DFT results

- AmOCl, sheet: DFT-PBEsol (remark: doubtful) mean density of states in a window of roughly ±0.2 eV centred on E_F 1.604 states/eV per atom, spin polarisation near the Fermi level 100 %
- PdAuSn [F-43m, no. 216]: MN15-L mean density of states in a window of roughly ±0.2 eV centred on E_F 0.435 states/eV per atom, average band velocity magnitude at E_F 10.21 10⁵ m/s
- HfTa4N4 [I4/m, no. 87], at the lattice parameters of HfZr4N4: DFT (LDA) mean density of states in a window of roughly ±0.2 eV centred on E_F 0.533 states/eV per atom
- NaInMoF6 [P312, no. 149]: TASK mean density of states in a window of roughly ±0.2 eV centred on E_F 0.682 states/eV per atom, spin polarisation near the Fermi level 100 %, largest atomic spin magnetic moment 1.888 μ_B